{"formula": "Ge₆Se₅Te", "sg": "C2/m", "xc": "BLYP", "V/N [Å³ per atom]": 26.1}